Ba<sub>2</sub>FO<sub>3</sub>Y [P4/nmm, #129], Ca on the Ba site (5-fold site), 1 in 8 | HSE06 (remark: doubtful: it includes the strain energy of another functional's geometry) | substitution energy E<sub>sub</sub> 0.31 eV
CaLaRh4In2 [P-6m2] | HSE06 | calculated electronic band gap 0.00 eV
FeMnSi [P3m1, #156], neutral vacant Si site (next to 5 Fe and 3 Mn), 36-atom cell, from the pure elements | optPBE-vdW (remark: not the ground state; doubtful: it includes the strain energy of another functional's geometry) | defect formation enthalpy ΔH<sub>f</sub> 4.25 eV
Mo<sub>2</sub>S<sub>10</sub>Ta<sub>2</sub>W, neutral vacant S site (next to 3 Mo) in a sheet, 30-atom cell | PBEsol (remark: doubtful) | WF 5.74 eV